Calculated properties

[r2SCAN] orthorhombic MgGaRhO4 (space group #74): stiffness coefficient c44 = 90.3 GPa, stiffness coefficient c55 = 78.8 GPa, stiffness coefficient c66 = 77.4 GPa
[r²SCAN+rVV10] BaSnSeS (space group P63mc) (remark: elastically unstable): stiffness coefficient c11 = 43.7 GPa, stiffness coefficient c12 = 46.7 GPa, stiffness coefficient c13 = 19.0 GPa, stiffness coefficient c33 = 56.5 GPa, stiffness coefficient c44 = 8.5 GPa
[r2SCAN] tetragonal SrY4Pd5 (space group #123): stiffness coefficient c11 = 126 GPa, stiffness coefficient c12 = 56.7 GPa, stiffness coefficient c13 = 55.2 GPa, stiffness coefficient c33 = 133 GPa, stiffness coefficient c44 = 24.5 GPa, stiffness coefficient c66 = 29.6 GPa
[r²SCAN+rVV10] RbAlS3 (space group Cc): stiffness coefficient c44 = 4.7 GPa, stiffness coefficient c55 = 8.4 GPa, stiffness coefficient c66 = 10.3 GPa, stiffness coefficient c15 = -2.5 GPa, stiffness coefficient c25 = -2.7 GPa, stiffness coefficient c35 = -7.4 GPa
[r²SCAN+rVV10] triclinic C5H16N2O11S2U (space group #2): stiffness coefficient c11 = 54.0 GPa, stiffness coefficient c12 = 18.2 GPa, stiffness coefficient c13 = 32.8 GPa, stiffness coefficient c22 = 38.0 GPa, stiffness coefficient c23 = 24.5 GPa, stiffness coefficient c33 = 73.4 GPa
[r2SCAN] TiMn5Co6 (space group Immm): stiffness coefficient c44 = 129 GPa, stiffness coefficient c55 = 81.3 GPa, stiffness coefficient c66 = 133 GPa
[r2SCAN] monoclinic CoPd4Pt (space group #12): stiffness coefficient c44 = 62.7 GPa, stiffness coefficient c55 = 61.3 GPa, stiffness coefficient c66 = 78.4 GPa, stiffness coefficient c15 = 24.6 GPa, stiffness coefficient c25 = -23.4 GPa, stiffness coefficient c35 = -4.1 GPa
[r2SCAN] monoclinic Fr2Np2O7 (space group #12): stiffness coefficient c44 = 6.0 GPa, stiffness coefficient c55 = 18.7 GPa, stiffness coefficient c66 = 24.1 GPa, stiffness coefficient c15 = 1.1 GPa, stiffness coefficient c25 = -0.9 GPa, stiffness coefficient c35 = 5.9 GPa
[r2SCAN] monoclinic Cs3In3(PO4)4 (space group #15): stiffness coefficient c11 = 108 GPa, stiffness coefficient c12 = 41.9 GPa, stiffness coefficient c13 = 35.1 GPa, stiffness coefficient c22 = 88.8 GPa, stiffness coefficient c23 = 29.0 GPa, stiffness coefficient c33 = 124 GPa
[r2SCAN] CaMg5Au6 (space group P2/m): stiffness coefficient c44 = 27.9 GPa, stiffness coefficient c55 = 16.6 GPa, stiffness coefficient c66 = 40.3 GPa, stiffness coefficient c15 = -1.1 GPa, stiffness coefficient c25 = 0.8 GPa, stiffness coefficient c35 = -0.5 GPa
[r2SCAN] monoclinic Hf2Cr2C3 (space group #12): stiffness coefficient c11 = 397 GPa, stiffness coefficient c12 = 125 GPa, stiffness coefficient c13 = 120 GPa, stiffness coefficient c22 = 374 GPa, stiffness coefficient c23 = 42.1 GPa, stiffness coefficient c33 = 384 GPa
[r2SCAN] monoclinic Mn2Al9 (space group #14): stiffness coefficient c44 = 56.4 GPa, stiffness coefficient c55 = 42.0 GPa, stiffness coefficient c66 = 45.6 GPa, stiffness coefficient c15 = 4.9 GPa, stiffness coefficient c25 = -11.0 GPa, stiffness coefficient c35 = 4.7 GPa
[r²SCAN+rVV10] orthorhombic Cs3TaS4 (space group #62): stiffness coefficient c44 = 5.7 GPa, stiffness coefficient c55 = 7.4 GPa, stiffness coefficient c66 = 5.8 GPa
[r2SCAN] triclinic CuAuF5 (space group #2): stiffness coefficient c24 = 1.0 GPa, stiffness coefficient c25 = 6.2 GPa, stiffness coefficient c26 = 7.7 GPa, stiffness coefficient c34 = 1.2 GPa, stiffness coefficient c35 = 9.0 GPa, stiffness coefficient c36 = 10.0 GPa
[r2SCAN] orthorhombic La2Mg4PtAu (space group #38): stiffness coefficient c44 = 26.2 GPa, stiffness coefficient c55 = 30.7 GPa, stiffness coefficient c66 = 49.1 GPa
[r2SCAN] tetragonal Ta5Cu4Ge4 (space group #87): stiffness coefficient c11 = 292 GPa, stiffness coefficient c12 = 155 GPa, stiffness coefficient c13 = 143 GPa, stiffness coefficient c33 = 291 GPa, stiffness coefficient c44 = 117 GPa, stiffness coefficient c66 = 95.3 GPa
[r²SCAN+rVV10] monoclinic AgTeSe3 (space group #12): stiffness coefficient c44 = 12.6 GPa, stiffness coefficient c55 = 5.2 GPa, stiffness coefficient c66 = 7.4 GPa, stiffness coefficient c15 = -4.2 GPa, stiffness coefficient c25 = -2.7 GPa, stiffness coefficient c35 = 3.1 GPa
[r2SCAN] orthorhombic Ca6AuGa5 (space group #65): stiffness coefficient c44 = 37.5 GPa, stiffness coefficient c55 = 43.3 GPa, stiffness coefficient c66 = 9.7 GPa
[r2SCAN] monoclinic LaCuZn11 (space group #12): stiffness coefficient c44 = 83.0 GPa, stiffness coefficient c55 = 52.2 GPa, stiffness coefficient c66 = 45.6 GPa, stiffness coefficient c15 = 0.4 GPa, stiffness coefficient c25 = -0.7 GPa, stiffness coefficient c35 = -1.3 GPa
[r2SCAN] tetragonal Hf4PdCu (space group #123): stiffness coefficient c11 = 222 GPa, stiffness coefficient c12 = 61.4 GPa, stiffness coefficient c13 = 123 GPa, stiffness coefficient c33 = 154 GPa, stiffness coefficient c44 = 73.9 GPa, stiffness coefficient c66 = 52.8 GPa
[r2SCAN] tetragonal LaRhBN (space group #129): stiffness coefficient c11 = 237 GPa, stiffness coefficient c12 = 136 GPa, stiffness coefficient c13 = 130 GPa, stiffness coefficient c33 = 308 GPa, stiffness coefficient c44 = 68.3 GPa, stiffness coefficient c66 = 112 GPa
[r²SCAN+rVV10] orthorhombic AuTe2Cl (space group #63): stiffness coefficient c11 = 120 GPa, stiffness coefficient c12 = 15.7 GPa, stiffness coefficient c13 = 48.4 GPa, stiffness coefficient c22 = 57.6 GPa, stiffness coefficient c23 = 23.6 GPa, stiffness coefficient c33 = 69.3 GPa
[r2SCAN] monoclinic Sc3NiGe3 (space group #12): stiffness coefficient c11 = 198 GPa, stiffness coefficient c12 = 66.4 GPa, stiffness coefficient c13 = 53.8 GPa, stiffness coefficient c22 = 193 GPa, stiffness coefficient c23 = 76.1 GPa, stiffness coefficient c33 = 193 GPa
[r2SCAN] monoclinic Ca2Te3O8 (space group #15): stiffness coefficient c11 = 70.4 GPa, stiffness coefficient c12 = 16.7 GPa, stiffness coefficient c13 = 5.6 GPa, stiffness coefficient c22 = 64.3 GPa, stiffness coefficient c23 = 8.5 GPa, stiffness coefficient c33 = 59.7 GPa